Relaxed structures from a DFT study of the reaction Si-O + CH3OH → Si-OCH3 + H-O of one molecule with one Si-O bond in amorphous silicon oxycarbide with 9% C and no H (modelled as Si42C10O64)

They can include metastable forms, forms that only their symmetry keeps from distorting, and reference structures, such as a clean host or a free molecule. Many lattices were held, and may come from another functional. Learned potentials proposed many of the starting structures, and made any amorphous part.

A cell of the film with the gas or its products, at a minimum along the reaction's path (11 C, 4 H, 65 O and 42 Si atoms), relaxed in r2SCAN+rVV10:
122
Lattice="11.5211 0.0333 0.2848 0.0338 11.5168 0.5109 0.2905 0.5199 11.7174" pbc="T T T"
O 0.296 8.796 0.565
Si 11.06 0.678 0.712
O 4.938 2.567 0.787
Si 7.943 7.388 0.763
C 4.329 5.443 0.93
O 9.726 1.269 1.44
O 2.737 1.194 1.636
Si 0.407 3.298 1.617
O 1.557 4.47 1.611
O 11.396 6.423 1.558
O 6.627 7.043 1.65
O 7.043 4.462 1.688
Si 10.018 5.584 1.748
O 8.793 8.404 1.72
Si 5.903 5.638 1.946
Si 4.033 2.101 2.063
O 10.464 4.066 2.076
Si 0.553 9.244 2.096
Si 2.969 5.071 2.2
C 0.285 11.072 2.277
O 7.439 1.355 2.45
Si 1.529 0.605 2.599
O 2.011 8.796 2.627
Si 8.941 0.983 2.799
O 4.909 1.091 2.99
O 9.306 6.232 3.046
C 0.784 2.251 3.166
C 3.611 3.588 3.175
O 2.66 6.395 3.153
Si 9.226 7.861 3.213
O 5.544 5.555 3.531
Si 6.328 1.55 3.586
C 10.79 8.648 3.728
O 9.097 10.926 3.728
Si 2.515 7.868 3.861
O 6.319 3.094 3.986
Si 10.618 10.449 3.958
O 9.579 1.693 4.112
Si 2.143 3.123 4.151
Si 5.106 4.121 4.164
O 2.218 11.159 4.272
O 8.108 8.031 4.36
O 3.938 8.515 4.364
Si 10.939 2.309 4.721
O 1.473 4.48 4.78
O 6.779 0.739 4.873
O 10.491 3.809 5.178
O 2.613 2.127 5.366
Si 11.241 7.952 5.438
C 1.467 8.386 5.438
Si 1.399 10.3 5.412
O 11.343 10.785 5.385
O 11.088 6.334 5.478
O 5.011 4.239 5.776
Si 11.566 4.837 5.789
O 3.612 6.446 5.79
O 5.917 7.651 5.781
Si 4.354 7.921 5.814
Si 7.401 8.232 5.775
O 11.612 1.669 6.093
O 7.357 9.812 6.051
Si 1.605 1.317 6.347
Si 6.582 11.142 6.483
O 4.988 10.848 6.56
Si 4.15 5.214 6.69
O 10.384 8.511 6.738
O 8.107 7.494 7.026
C 1.963 11.019 6.99
O 0.281 4.518 7.087
O 2.953 4.362 7.302
Si 1.889 8.012 7.308
C 3.708 8.561 7.496
Si 3.73 10.508 7.528
O 7.258 11.679 7.847
O 1.873 1.745 7.895
O 5.024 5.927 7.875
O 1.657 6.519 7.922
Si 9.268 8.212 7.9
Si 1.576 4.885 7.985
H 5.894 2.364 8.323
O 0.901 8.921 8.294
Si 0.927 10.528 8.49
Si 4.68 7.366 8.621
O 8.735 9.586 8.597
O 3.982 11.542 8.818
Si 2.656 0.787 8.987
O 11.056 11.387 8.982
H 5.254 4.46 9.105
O 9.708 7.192 9.071
O 6.059 8.061 9.113
Si 7.865 10.866 9.108
C 6.014 2.619 9.377
O 1.58 4.145 9.4
O 10.418 2.372 9.637
H 7.03 2.951 9.594
Si 10.291 0.74 9.662
O 5.057 3.688 9.685
O 1.761 10.994 9.827
H 5.739 1.774 10.008
O 3.932 6.81 9.953
O 6.53 10.467 9.969
O 8.767 11.849 10.015
O 10.715 4.994 10.137
O 2.837 1.786 10.225
Si 10.293 6.54 10.433
Si 6.268 8.955 10.466
Si 2.121 3.229 10.637
Si 10.512 3.522 10.818
O 11.65 7.402 10.758
O 6.583 4.915 11.048
O 7.686 8.604 11.145
O 3.294 4.124 11.292
O 4.979 8.659 11.421
O 8.99 3.67 11.488
Si 4.956 4.393 11.52
Si 4.022 7.304 11.515
O 10.929 11.856 11.628
C 0.536 2.905 11.653
Si 0.875 7.782 11.836
Si 7.994 4.907 11.899
C 9.189 6.401 11.95
O 2.474 7.628 11.855

A cell of the film with the gas or its products, at a minimum along the reaction's path (11 C, 4 H, 65 O and 42 Si atoms), relaxed in r2SCAN+rVV10:
122
Lattice="11.5211 0.0333 0.2848 0.0338 11.5168 0.5109 0.2905 0.5199 11.7174" pbc="T T T"
O 0.262 8.807 0.571
Si 10.973 0.644 0.712
Si 8.021 7.38 0.733
O 4.778 2.518 0.886
C 4.275 5.374 0.854
O 6.917 4.373 1.152
O 9.633 1.218 1.431
O 6.678 6.928 1.533
Si 0.401 3.258 1.607
O 1.573 4.412 1.604
O 2.668 1.148 1.685
Si 5.913 5.536 1.74
O 11.54 6.455 1.656
Si 10.145 5.632 1.784
O 8.738 8.418 1.771
O 10.503 4.086 2.08
Si 0.502 9.235 2.114
Si 3.942 2.034 2.183
Si 2.954 5.047 2.22
C 0.209 11.058 2.289
O 7.348 1.226 2.444
Si 1.448 0.57 2.627
O 1.964 8.788 2.636
Si 8.868 0.929 2.798
O 4.825 1.026 3.095
O 9.344 6.228 3.054
O 2.677 6.389 3.129
C 0.735 2.229 3.178
C 3.574 3.575 3.227
Si 9.197 7.85 3.244
O 5.636 5.434 3.339
Si 6.28 1.482 3.606
C 10.76 8.633 3.741
O 9.043 10.885 3.767
O 6.313 3.047 3.905
Si 2.491 7.855 3.855
Si 10.567 10.424 3.981
O 9.516 1.681 4.085
Si 5.13 4.102 4.122
Si 2.083 3.121 4.175
O 2.163 11.118 4.275
O 8.11 7.978 4.418
O 3.915 8.502 4.352
Si 10.873 2.287 4.717
O 1.402 4.498 4.737
O 6.767 0.735 4.916
O 10.428 3.785 5.182
O 2.535 2.125 5.393
Si 11.2 7.931 5.443
C 1.436 8.338 5.428
Si 1.356 10.253 5.414
O 11.304 10.76 5.399
O 11.008 6.317 5.516
O 5.091 4.296 5.727
Si 11.505 4.82 5.779
O 3.606 6.415 5.755
O 5.908 7.632 5.766
Si 4.341 7.893 5.795
Si 7.392 8.208 5.825
O 11.544 1.635 6.09
O 7.331 9.793 6.074
Si 1.536 1.272 6.348
O 4.947 10.826 6.525
Si 6.544 11.118 6.503
Si 4.196 5.213 6.682
O 10.344 8.535 6.719
C 1.923 10.977 6.979
O 0.289 4.453 7.052
O 8.094 7.493 7.097
O 3 4.325 7.272
Si 1.878 7.949 7.287
C 3.681 8.541 7.46
Si 3.694 10.466 7.491
O 5.022 5.982 7.843
O 1.831 1.661 7.902
Si 1.597 4.812 7.934
O 1.661 6.449 7.897
Si 9.277 8.235 7.928
O 7.179 11.659 7.879
O 0.871 8.85 8.261
Si 0.897 10.453 8.471
Si 4.664 7.386 8.601
O 8.721 9.608 8.608
H 5.075 2.823 8.738
O 3.958 11.473 8.801
Si 2.622 0.682 8.971
O 11.04 11.331 8.97
O 9.859 7.284 9.094
O 6.028 8.109 9.099
Si 7.842 10.88 9.129
H 6.796 2.986 9.189
O 1.545 3.987 9.308
Si 10.292 0.73 9.626
O 10.497 2.354 9.566
C 5.775 2.925 9.573
O 1.739 10.885 9.812
O 3.859 6.896 9.923
H 6.747 5.143 9.995
O 6.551 10.468 10.045
O 8.759 11.899 9.976
O 10.798 5.012 10.097
O 2.777 1.667 10.226
H 5.689 2.069 10.247
O 5.494 4.163 10.271
O 7.568 5.604 10.278
Si 10.447 6.575 10.423
O 0.324 7.317 10.497
Si 6.321 8.931 10.476
Si 1.982 3.071 10.576
Si 10.577 3.515 10.737
O 7.767 8.586 11.108
O 3.078 3.997 11.269
O 9.1 3.674 11.431
Si 4.035 7.314 11.486
O 5.071 8.597 11.472
C 0.473 2.845 11.643
Si 4.61 4.27 11.632
Si 8.275 5.066 11.636
O 10.888 11.835 11.607
O 2.555 7.738 11.944
Si 0.958 7.808 11.886
C 9.419 6.483 11.989

A cell of the film after the reaction (11 C, 4 H, 65 O and 42 Si atoms), relaxed in r2SCAN+rVV10:
122
Lattice="11.5211 0.0333 0.2848 0.0338 11.5168 0.5109 0.2905 0.5199 11.7174" pbc="T T T"
O 0.248 8.907 0.565
Si 10.962 0.745 0.702
Si 8.008 7.48 0.726
C 4.263 5.476 0.847
O 4.76 2.621 0.87
O 6.907 4.471 1.147
O 9.625 1.323 1.423
O 6.666 7.027 1.525
Si 0.39 3.358 1.599
O 1.564 4.511 1.594
O 2.655 1.249 1.676
Si 5.902 5.634 1.733
O 11.53 6.556 1.651
Si 10.135 5.733 1.779
O 8.725 8.517 1.766
O 10.493 4.187 2.073
Si 0.489 9.336 2.107
Si 3.931 2.135 2.171
Si 2.943 5.148 2.212
C 0.197 11.159 2.281
O 7.34 1.339 2.43
Si 1.436 0.671 2.618
O 1.951 8.888 2.63
Si 8.857 1.033 2.789
O 9.333 6.328 3.05
O 4.816 1.127 3.078
O 2.668 6.489 3.123
C 0.723 2.33 3.169
C 3.563 3.675 3.219
Si 9.184 7.949 3.238
O 5.629 5.528 3.332
Si 6.27 1.579 3.594
C 10.746 8.735 3.734
Si 2.48 7.956 3.849
O 9.029 10.989 3.756
O 6.3 3.14 3.915
Si 10.553 10.526 3.972
O 9.505 1.782 4.078
Si 5.118 4.199 4.117
Si 2.072 3.221 4.166
O 3.904 8.602 4.346
O 2.151 11.219 4.267
O 8.096 8.076 4.412
Si 10.862 2.388 4.708
O 1.39 4.598 4.728
O 6.764 0.813 4.89
O 10.416 3.887 5.17
O 2.524 2.225 5.384
Si 11.188 8.033 5.436
C 1.423 8.439 5.421
Si 1.343 10.354 5.406
O 11.291 10.862 5.391
O 10.997 6.419 5.504
O 5.075 4.4 5.722
Si 11.493 4.922 5.768
O 3.588 6.518 5.75
O 5.894 7.72 5.76
Si 4.33 7.992 5.789
Si 7.379 8.298 5.821
O 11.532 1.738 6.081
O 7.312 9.881 6.077
Si 1.524 1.373 6.339
O 4.932 10.933 6.514
Si 6.531 11.213 6.492
Si 4.179 5.315 6.676
O 10.332 8.634 6.713
O 0.273 4.558 7.042
C 1.91 11.078 6.971
O 8.085 7.584 7.089
O 2.984 4.425 7.262
Si 1.866 8.051 7.28
C 3.67 8.643 7.452
Si 3.681 10.569 7.483
O 5.003 6.082 7.84
O 1.819 1.761 7.894
Si 1.581 4.913 7.925
O 1.648 6.55 7.891
Si 9.265 8.333 7.921
O 7.166 11.761 7.865
O 0.86 8.951 8.254
Si 0.885 10.554 8.463
Si 4.65 7.489 8.595
O 8.705 9.707 8.597
H 4.947 2.979 8.725
O 3.946 11.575 8.793
Si 2.61 0.783 8.963
O 11.027 11.431 8.962
H 6.698 3.121 9.062
O 9.848 7.387 9.09
O 6.017 8.208 9.093
Si 7.828 10.982 9.116
O 1.526 4.084 9.295
O 8.712 0.485 9.452
C 5.704 3.057 9.513
Si 10.279 0.831 9.617
O 10.485 2.455 9.557
O 1.726 10.987 9.805
O 3.843 7.004 9.918
H 6.738 5.249 9.99
O 6.538 10.57 10.033
O 10.786 5.114 10.09
O 2.763 1.768 10.218
H 5.656 2.185 10.17
O 5.482 4.277 10.26
O 7.556 5.711 10.276
Si 10.436 6.677 10.418
O 0.314 7.417 10.492
Si 6.31 9.034 10.469
Si 1.968 3.173 10.565
Si 10.566 3.616 10.728
O 7.755 8.691 11.103
O 3.065 4.106 11.248
O 9.088 3.775 11.422
Si 4.024 7.419 11.481
O 5.061 8.701 11.465
C 0.462 2.947 11.634
Si 4.595 4.376 11.62
Si 8.265 5.167 11.63
O 10.873 11.937 11.599
O 2.544 7.842 11.942
Si 0.947 7.909 11.881
C 9.408 6.585 11.983

A cell of the film with the gas or its products, at a minimum along the reaction's path (11 C, 4 H, 65 O and 42 Si atoms), relaxed in r2SCAN+rVV10:
122
Lattice="11.5211 0.0333 0.2848 0.0338 11.5168 0.5109 0.2905 0.5199 11.7174" pbc="T T T"
H 5.796 0.314 0.369
O 0.181 8.697 0.498
Si 10.99 0.588 0.629
Si 7.85 7.273 0.667
O 4.825 2.519 0.878
C 4.225 5.382 0.887
O 5.194 11.124 1.05
O 9.642 1.19 1.341
O 1.547 4.321 1.431
Si 0.342 3.192 1.524
O 6.897 4.371 1.528
O 11.285 6.294 1.456
H 6.829 9.896 1.491
O 2.642 1.125 1.623
Si 9.904 5.456 1.641
O 6.55 6.956 1.59
O 8.738 8.269 1.61
H 5.2 9.242 1.82
Si 5.811 5.569 1.891
C 5.823 10.134 1.858
O 10.395 3.955 1.978
Si 0.459 9.156 2.02
Si 3.925 1.997 2.121
Si 2.875 4.983 2.158
C 0.19 10.985 2.205
O 7.331 1.275 2.383
Si 1.42 0.519 2.55
O 1.916 8.708 2.547
Si 8.848 0.901 2.699
O 9.201 6.108 2.945
H 5.905 10.442 2.909
O 4.801 1.034 3.085
C 0.685 2.179 3.107
O 2.512 6.301 3.079
Si 9.142 7.741 3.12
C 3.508 3.528 3.172
O 5.466 5.481 3.47
Si 6.263 1.5 3.568
C 10.69 8.546 3.647
O 8.995 10.84 3.615
Si 2.394 7.778 3.791
O 6.261 3.059 3.897
Si 10.509 10.351 3.871
O 9.485 1.606 4.014
Si 2.029 3.056 4.119
Si 5.028 4.056 4.134
O 2.11 11.064 4.209
O 8.021 7.932 4.261
O 3.826 8.402 4.278
Si 10.83 2.225 4.653
O 1.337 4.414 4.711
O 6.752 0.705 4.848
O 10.368 3.714 5.133
O 2.492 2.054 5.324
Si 1.284 10.203 5.34
O 11.23 10.689 5.3
O 10.946 6.246 5.437
Si 11.124 7.862 5.371
C 1.354 8.287 5.359
O 4.972 4.16 5.743
Si 11.438 4.751 5.741
O 3.535 6.325 5.708
O 5.827 7.586 5.657
Si 4.26 7.807 5.726
Si 7.308 8.164 5.673
O 7.277 9.748 5.93
O 11.498 1.57 6.021
Si 1.489 1.217 6.288
O 4.904 10.769 6.444
Si 6.503 11.067 6.41
Si 4.102 5.129 6.661
O 10.272 8.446 6.661
O 7.995 7.434 6.939
C 1.862 10.922 6.908
O 0.2 4.417 7.029
O 2.89 4.269 7.247
Si 1.802 7.916 7.221
C 3.612 8.48 7.389
Si 3.643 10.415 7.409
O 1.773 1.622 7.84
O 4.947 5.912 7.797
O 1.575 6.425 7.838
Si 9.156 8.138 7.822
O 7.156 11.569 7.791
Si 1.508 4.794 7.908
O 0.806 8.812 8.209
Si 0.846 10.416 8.415
Si 4.575 7.312 8.547
O 8.634 9.499 8.546
O 3.901 11.423 8.712
Si 2.587 0.651 8.906
O 10.98 11.279 8.908
O 9.604 7.092 8.971
O 5.932 8.039 9.052
Si 7.77 10.788 9.062
O 1.497 4.06 9.335
O 10.374 2.273 9.546
Si 10.222 0.643 9.581
O 1.692 10.858 9.75
O 3.794 6.795 9.874
O 8.698 11.764 9.949
O 10.636 4.902 10.048
O 6.453 10.412 9.952
O 2.768 1.646 10.142
Si 10.189 6.443 10.331
Si 6.153 8.904 10.418
Si 2.125 3.12 10.505
Si 10.451 3.425 10.717
O 11.53 7.324 10.675
O 3.506 3.959 10.856
O 6.397 4.59 10.897
O 7.572 8.494 11.066
O 8.907 3.553 11.372
Si 3.904 7.24 11.438
O 4.878 8.578 11.387
O 10.86 11.764 11.549
C 0.507 2.809 11.566
Si 4.898 4.339 11.623
Si 7.857 4.751 11.745
C 9.058 6.269 11.832
O 2.358 7.529 11.809
Si 0.759 7.688 11.757

A cell of the film with the gas or its products, at a minimum along the reaction's path (11 C, 4 H, 65 O and 42 Si atoms), relaxed in r2SCAN+rVV10:
122
Lattice="11.5211 0.0333 0.2848 0.0338 11.5168 0.5109 0.2905 0.5199 11.7174" pbc="T T T"
O 0.451 8.699 0.533
Si 11.094 0.669 0.665
Si 7.734 7.399 0.656
O 3.721 8.158 0.752
O 4.798 2.538 0.872
C 4.252 5.344 1.042
H 5.412 9.341 1.044
O 9.75 1.268 1.372
O 11.196 6.366 1.46
Si 0.351 3.272 1.614
O 1.555 4.396 1.628
O 6.946 4.354 1.573
Si 9.833 5.515 1.645
O 6.527 6.949 1.647
O 8.681 8.346 1.61
C 4.541 8.988 1.595
O 2.658 1.172 1.657
H 3.93 9.84 1.895
O 10.381 4.025 1.993
Si 5.863 5.533 1.987
Si 3.945 2.042 2.148
Si 0.545 9.177 2.069
C 0.261 11.015 2.223
O 7.434 1.45 2.308
Si 2.928 4.984 2.319
H 4.867 8.44 2.471
Si 1.448 0.562 2.599
Si 8.91 0.985 2.705
O 1.949 8.743 2.72
O 4.877 0.99 2.943
O 9.15 6.166 2.954
Si 9.134 7.803 3.105
C 0.708 2.213 3.173
O 2.631 6.343 3.209
C 3.571 3.515 3.287
Si 6.317 1.47 3.467
O 5.585 5.417 3.576
C 10.717 8.586 3.636
O 9.061 10.914 3.599
Si 2.482 7.814 3.933
Si 10.563 10.397 3.877
O 9.516 1.661 4.055
O 6.243 2.936 4.096
Si 2.066 3.06 4.193
O 8.009 7.989 4.243
O 2.171 11.118 4.247
Si 5.088 4.031 4.284
O 3.902 8.472 4.43
O 6.855 0.452 4.537
Si 10.86 2.253 4.721
O 1.4 4.431 4.777
O 10.419 3.745 5.21
Si 11.214 7.884 5.346
O 11.297 10.714 5.311
O 2.532 2.078 5.402
O 11.025 6.271 5.356
C 1.426 8.322 5.438
Si 1.356 10.245 5.385
Si 7.378 8.12 5.704
Si 11.495 4.801 5.773
O 5.896 7.543 5.758
O 5.049 4.262 5.883
O 3.584 6.407 5.857
Si 4.346 7.869 5.871
O 7.386 9.675 6.049
O 11.528 1.588 6.082
Si 6.708 11.084 6.339
Si 1.52 1.25 6.359
O 10.397 8.44 6.646
O 5.116 10.848 6.563
Si 4.161 5.216 6.814
O 8.143 7.392 6.915
C 1.976 10.974 6.938
O 0.242 4.568 7.077
O 2.934 4.325 7.324
Si 1.895 7.985 7.311
O 7.662 11.781 7.444
C 3.707 8.592 7.505
Si 3.785 10.55 7.457
Si 9.276 8.161 7.784
O 1.77 1.697 7.904
Si 1.556 4.88 7.972
O 4.918 6.008 8.014
O 1.69 6.507 7.977
O 0.892 8.878 8.287
O 8.952 9.608 8.452
Si 1.026 10.471 8.475
O 4.006 11.709 8.632
Si 4.743 7.496 8.69
Si 8.199 11.02 8.766
Si 2.692 0.784 8.931
O 6.172 8.25 8.893
O 11.214 11.408 8.934
O 9.588 7.105 8.96
O 8.934 0.5 9.245
O 1.505 4.119 9.379
Si 10.464 0.827 9.561
O 10.591 2.452 9.581
O 6.856 10.719 9.559
O 1.909 10.914 9.785
Si 6.268 9.357 10.103
O 2.833 1.76 10.191
O 10.736 5.055 10.192
O 4.275 7.181 10.212
Si 10.137 6.556 10.367
O 4.798 9.881 10.473
Si 2.165 3.224 10.559
O 11.366 7.568 10.708
Si 10.551 3.554 10.796
O 3.524 4.109 10.866
O 6.4 4.641 10.941
O 7.307 8.754 11.198
H 4.235 9.508 11.178
O 8.973 3.648 11.382
O 11.01 11.883 11.546
C 0.586 2.913 11.648
O 2.206 7.088 11.613
Si 4.912 4.394 11.672
Si 0.731 7.68 11.749
Si 7.865 4.801 11.758
C 8.961 6.381 11.818
Si 3.813 7.227 11.762

A cell of the film after the reaction (11 C, 4 H, 65 O and 42 Si atoms), relaxed in r2SCAN+rVV10:
122
Lattice="11.5211 0.0333 0.2848 0.0338 11.5168 0.5109 0.2905 0.5199 11.7174" pbc="T T T"
O 0.362 8.728 0.552
Si 11.092 0.653 0.684
Si 7.757 7.376 0.716
H 3.524 9.982 0.848
O 4.809 2.525 0.874
H 5.285 9.71 0.922
C 4.272 5.338 1.049
O 4.136 7.995 1.036
C 4.315 9.378 1.301
O 9.753 1.252 1.399
O 11.249 6.349 1.475
Si 0.365 3.259 1.622
O 1.579 4.372 1.6
O 6.954 4.357 1.602
O 8.71 8.35 1.636
O 2.665 1.155 1.66
Si 9.873 5.518 1.677
O 6.581 6.947 1.741
O 10.404 4.022 2.024
Si 5.865 5.541 2.019
Si 3.956 2.026 2.147
Si 0.54 9.173 2.089
C 0.269 11.01 2.249
O 7.438 1.416 2.332
Si 2.946 4.971 2.304
H 4.304 9.517 2.38
Si 1.463 0.551 2.613
Si 8.918 0.969 2.733
O 1.962 8.708 2.685
O 4.879 0.963 2.943
O 9.195 6.177 2.986
Si 9.153 7.813 3.136
C 0.72 2.203 3.184
O 2.61 6.299 3.222
C 3.576 3.495 3.284
Si 6.316 1.433 3.484
O 5.588 5.39 3.608
O 9.076 10.902 3.64
C 10.736 8.586 3.669
Si 2.509 7.787 3.902
Si 10.581 10.394 3.909
O 9.522 1.653 4.079
O 6.244 2.897 4.116
Si 2.079 3.046 4.2
Si 5.089 3.998 4.289
O 8.035 8.023 4.278
O 2.19 11.104 4.263
O 3.949 8.407 4.395
O 6.849 0.407 4.556
Si 10.871 2.249 4.73
O 1.413 4.405 4.807
O 10.428 3.74 5.218
O 11.32 10.709 5.342
O 2.548 2.05 5.403
O 11.051 6.265 5.378
Si 11.241 7.877 5.366
C 1.462 8.313 5.433
Si 1.379 10.229 5.399
Si 7.371 8.087 5.728
Si 11.506 4.788 5.791
O 5.914 7.44 5.763
Si 4.367 7.806 5.85
O 5.029 4.203 5.892
O 3.577 6.362 5.861
O 11.54 1.583 6.095
O 7.264 9.627 6.129
Si 1.531 1.236 6.36
Si 6.662 11.075 6.375
O 5.062 10.934 6.616
O 10.433 8.431 6.678
Si 4.143 5.163 6.814
O 8.181 7.371 6.917
C 1.976 10.958 6.97
O 0.229 4.553 7.098
O 2.91 4.282 7.325
Si 1.919 7.96 7.31
C 3.742 8.548 7.503
Si 3.765 10.501 7.491
O 7.615 11.758 7.494
Si 9.298 8.14 7.801
O 1.789 1.684 7.906
Si 1.549 4.859 7.987
O 4.899 5.936 8.021
O 1.701 6.485 7.98
O 0.91 8.854 8.288
O 8.932 9.584 8.461
Si 0.984 10.45 8.485
Si 4.755 7.414 8.715
Si 8.161 10.978 8.801
O 3.974 11.569 8.792
O 6.236 8.091 8.902
O 11.167 11.389 8.937
Si 2.626 0.758 8.972
O 9.611 7.108 8.997
O 8.89 0.445 9.299
O 1.505 4.103 9.398
Si 10.425 0.795 9.589
O 10.557 2.42 9.599
O 6.812 10.623 9.585
O 1.816 10.91 9.825
Si 6.307 9.203 10.093
O 2.812 1.734 10.22
O 10.727 5.027 10.195
O 4.306 7.082 10.239
H 4.572 10.489 10.153
Si 10.166 6.539 10.398
O 4.752 9.572 10.424
Si 2.166 3.216 10.585
O 11.431 7.516 10.723
Si 10.54 3.532 10.812
O 3.535 4.081 10.878
O 6.421 4.632 10.961
O 7.318 8.691 11.235
O 8.974 3.632 11.416
O 10.989 11.864 11.57
C 0.58 2.895 11.66
Si 4.923 4.396 11.685
O 2.293 7.286 11.699
Si 7.876 4.795 11.794
Si 3.915 7.323 11.809
Si 0.762 7.707 11.778
C 8.994 6.372 11.857

A cell of the film with the gas or its products, at a minimum along the reaction's path (11 C, 4 H, 65 O and 42 Si atoms), relaxed in r2SCAN+rVV10:
122
Lattice="11.4653 -0.0098 0.0348 -0.0104 11.7536 -0.1837 0.0364 -0.1831 11.8966" pbc="T T T"
Si 1.002 6.19 -0.094
O 1.199 7.801 -0.035
Si 8.245 8.505 0.092
Si 5.431 9.385 0.224
O 3.486 0.533 0.254
Si 2.682 3.881 0.298
O 0.279 10.253 0.37
O 9.388 5.337 0.497
Si 5.702 3.858 0.569
O 1.257 3.256 0.787
Si 8.841 3.872 0.925
C 9.91 8.164 0.932
O 4.039 9.148 1.075
C 7.035 9.415 1.19
Si 10.114 6.379 1.511
C 4.026 3.84 1.565
C 0.4 5.796 1.64
C 8.002 1.067 1.655
Si 3.264 0.12 1.818
C 7.157 3.994 1.755
O 4.247 6.696 1.909
Si 0.48 10.811 1.853
O 11.283 0.513 1.995
Si 0.298 3.877 1.965
Si 7.609 11.082 1.986
C 10.068 3.159 2.096
O 2.061 10.892 2.088
O 9.2 10.72 2.184
O 4.664 11.32 2.189
Si 9.906 1.295 2.341
Si 3.876 8.205 2.388
O 6.924 6.773 2.462
Si 9.742 9.215 2.479
O 2.964 1.463 2.619
Si 7.09 2.389 2.712
Si 4.027 5.31 2.718
Si 6.982 8.367 2.709
O 2.272 8.032 2.826
O 11.265 9.69 2.945
Si 4.035 2.597 3.002
O 9.483 6.124 3.002
Si 6.867 5.284 3.108
Si 1.37 6.63 3.088
O 5.558 2.031 3.157
O 0.973 3.473 3.408
O 8.508 8.634 3.399
C 5.354 8.859 3.522
Si 5.28 10.695 3.547
O 6.843 11.191 3.46
O 5.35 4.929 3.563
Si 9.565 3.066 3.916
C 2.63 5.593 3.943
O 10.018 1.479 4.02
O 7.941 2.822 4.049
O 0.176 6.721 4.235
O 3.39 3.071 4.444
Si 10.22 5.934 4.449
Si 2.022 3.968 4.543
O 7.558 5.348 4.58
H 0.788 9.492 4.563
H 0.698 0.14 4.843
O 10.169 4.312 4.769
O 4.304 11.138 4.767
O 4.775 6.861 5.144
Si 5.635 8.191 5.223
O 1.174 9.972 5.315
Si 3.244 6.511 5.428
C 0.482 11.215 5.495
H 10.867 11.054 5.62
O 9.479 6.659 5.673
O 7.116 7.715 5.669
Si 7.896 6.309 5.835
O 2.345 7.832 5.792
O 1.259 3.992 5.992
Si 4.333 10.589 6.303
O 5.165 9.205 6.363
H 0.874 -0.096 6.598
O 3.475 5.66 6.796
O 2.941 10.266 7.038
Si 2.077 8.869 7.065
O 5.255 -0.078 7.211
O 7.653 5.528 7.213
Si 1.028 4.365 7.564
O 0.596 9.126 7.7
O 1.345 5.921 7.978
O 10.967 4.433 8.171
Si 2.91 6.33 8.179
O 2.904 7.94 8.246
O 2.058 3.418 8.405
O 10.436 7.213 8.448
Si 5.968 -0.001 8.629
O 9.621 9.969 8.587
O 6.791 1.383 8.678
Si 10.795 8.786 8.686
O 4.734 3.048 8.825
Si 7.62 5.28 8.809
O 7.022 10.562 8.754
Si 10.587 5.733 9.157
Si 3.369 3.739 9.319
O 7.176 3.807 9.25
O 3.548 5.383 9.334
O 6.514 6.32 9.385
Si 6.15 2.615 9.516
O 9.045 5.45 9.534
Si 8.402 10.442 9.614
O 4.714 0.144 9.675
O 11.178 8.839 10.235
O 0.051 5.724 10.502
O 8.376 9.185 10.629
O 8.447 0.076 10.734
O 3.163 3.048 10.781
Si 6.213 6.509 10.962
O 5.371 7.899 11.121
Si 4.902 0.39 11.268
C 6.048 1.982 11.35
O 8.77 2.672 11.529
O 5.674 5.061 11.537
O 5.569 10.687 11.467
Si 7.861 1.309 11.7
O 2.453 5.253 11.74
O 7.621 6.878 11.678
Si 11.415 8.595 11.777
